* Sr$_{2}$Ca$_{6}$Mg (#187): r2SCAN meta-GGA formation energy per atom 0.06 eV atom⁻¹